Calculated properties

| Crystal | Space group | System | Method | Remark | Result |
|---|---|---|---|---|---|
| tetragonal Au2Cu2Sn intermetallic | P4/mbm, tetragonal | (100) surface plane, 10.4 Å thick | r²SCAN | - | DOS within ~0.2 eV of E_F 0.300 states/eV per atom |
| trigonal BaSrPd2Zn2 intermetallic | P-3m1, trigonal | - | r²SCAN | - | a 4.427 Å; cell length c 8.949 Å |
| 2H-BaNiO3 | - | Nb-for-Ni substitution, 1-in-6 replacement | PBEsol+SOC | - | total magnetization of the cell 1 μB; largest single-site spin moment (m_max) 0.302 μB; maximum magnitude of the site-projected orbital moment 0.013 μB |
| tetragonal PdAu12Ag3 intermetallic | P4/mmm, tetragonal | neutral missing Ag atom (site 1 of 2), 32 atoms/cell | r²SCAN+SOC | - | DOS within ~0.4 eV of E_F 0.313 states/eV per atom |
| tetragonal Hf3ScGe4Sb4 | I4mm, tetragonal | - | PBEsol | - | volume 20.3 Å3/atom |
| rhombohedral SrAu2Cu intermetallic | R-3m, rhombohedral | (10-10) surface plane, 10.2 Å thick | r²SCAN | - | DOS within ~0.2 eV of E_F 0.307 states/eV per atom |
| trigonal cesium sodium manganese hydride Cs2NaMnH6 (11-20) surface | P-3m1, trigonal | 9.3 Å thick | MACE-MPA-0 (machine-learned potential) | - | surface formation energy 0.21 J/m² |
| monoclinic TiSn2S4Te2 | Cm, monoclinic | - | rVV10 | - | ρ_calc 4.669 g cm⁻³; average nearest-neighbour interatomic distance 2.607 Å; a 14.40 Å; b lattice parameter 3.760 Å; cell length c 8.969 Å; β angle of the conventional unit cell 101.5 deg |
| CsLiSnCl6 | P312 | (11-20) surface, 6.5 Å film | HSE06 | - | surface formation energy 0.05 J/m² |
| tetragonal Y5AgIn4 intermetallic | P4/mmm, tetragonal | - | r²SCAN+SOC | - | ΔE_f -0.58 eV per atom |
| Nb4W5 | I4/mmm | (100) surface, 14.4 Å film | PET-OMat-S (machine-learned potential) | - | surface formation energy 3.37 J/m² |
| Ca3Al3Si2NbO14 | P321 | Pb substituting for Al, 1 in 6 | LDA | - | total magnetization of the cell 0.995 μB; largest single-site spin moment (m_max) 0.251 μB |
| orthorhombic manganese iron germanide MnFeGe | Pmmn, orthorhombic | - | r²SCAN | - | DOS within ~0.2 eV of E_F 0.460 states/eV per atom; spin polarization P close to the Fermi level -38.31 %; largest single-site spin moment (m_max) 3.358 μB |
| Ti3Ir2CoInGaAl | Pm | - | r²SCAN | - | calculated band-gap energy 0.00 eV |
| monoclinic lanthanum niobium oxide LaNbO4 | P2/c, monoclinic | neutral Cu interstitial, vs. pure elements, 24 atoms/cell | r²SCAN | doubtful: it includes the strain energy of another functional's geometry | E_form 3.77 eV |
| CrPt3 | P63/mmc | (0001) surface, 6.7 Å film | PBEsol | - | electron work function 5.45 eV |
| triclinic iron aluminum silicide Fe3Al2Si3 | P-1, triclinic | W-for-Fe substitution (8-fold site), 1-in-12 replacement | r²SCAN+rVV10 | - | substitutional energy 0.88 eV |
| hexagonal Tl3SeI | P6_3/mmc, hexagonal | neutral Cu interstitial, 30 atoms/cell | r²SCAN | - | calculated maximum bandgap in the neighbourhood of the Fermi energy 1.193 eV; calculated energy separation between the highest filled and lowest empty states 0.000 eV |
| monoclinic titanium vanadium carbide Ti3V2C5 | C2/m, monoclinic | - | r²SCAN+rVV10 | - | ΔE_f -0.88 eV per atom |
| LaRh2 | P63/mmc | (10-10) surface, 4.6 Å film | rev-vdW-DF2 | - | electron work function 2.91 eV |
| tetragonal InSb2O4Br | P4/mmm, tetragonal | neutral missing In atom, 32 atoms/cell | LDA | - | calculated maximum bandgap in the neighbourhood of the Fermi energy 0.853 eV; calculated energy separation between the highest filled and lowest empty states 0.000 eV |
| tetragonal calcium bismuth fluoride CaBi2F8 (101) surface | I4/mmm, tetragonal | 10.0 Å thick | HSE06 | - | calculated band-gap energy 5.76 eV |
| MnNi2Al3 | P4/mmm | (110) surface, 4.0 Å film | PBEsol | - | average nearest-neighbour interatomic distance 2.454 Å; slab thickness d between the centres of the outermost atoms 2.285 Å; minimum distance between any two atoms 2.423 Å |
| tetragonal Rh8Pd intermetallic | I4/mmm, tetragonal | (110) surface plane, 11.4 Å thick | rVV10 | - | electron work function 5.40 eV |
| monoclinic ordered PtS1.5Se0.5 | P2_1/m, monoclinic | freestanding sheet, number of layers: 1 | rev-vdW-DF2 | - | E_vac − E_CBM 4.75 eV |
| Cu2GeTe3 | Imm2 | Cd substituting for Cu, 25% Cd | PBEsol | - | DOS within ~0.4 eV of E_F 0.216 states/eV per atom |
| Sr3MnN3 | P63/m | - | HISS | - | calculated band-gap energy 0.00 eV |
| hexagonal titanium molybdenum aluminum carbide TiMoAlC | P6_3mc, hexagonal | - | r²SCAN | - | ΔE_f -0.59 eV per atom |
| trigonal cesium uranium iodide Cs2UI6 (10-10) surface | P-3m1, trigonal | 14.3 Å thick | PBEsol | - | E_vac − E_CBM 3.88 eV |
| orthorhombic BaNiGa2 intermetallic | Cmcm, orthorhombic | - | r²SCAN+rVV10 | doubtful: it includes the strain energy of another functional's geometry | ΔE_f -0.48 eV per atom |
| In3Ga | Pm-3m | - | HSE06 | - | DOS within ~0.4 eV of E_F 0.394 states/eV per atom |
| cubic BaSrMgIn intermetallic | F-43m, cubic | - | PBEsol | - | wavenumber of the lowest-lying optical phonon at the Brillouin zone centre (negative if imaginary) 71.78 cm^-1 |